PBEsol run on CaMgO2 (P4/mmm) finished: enthalpy of mixing ΔH_mix from the Fm-3m end members CaO and MgO = 150.1 meV atom⁻¹
rigid-ion Morse (force field) run on Ca₃MgO₄ (Pm-3m) (remark: doubtful: the cell and its end members may not have kept one structure) finished: enthalpy of mixing ΔH_mix from the Fm-3m end members CaO and MgO = 96.83 meV atom⁻¹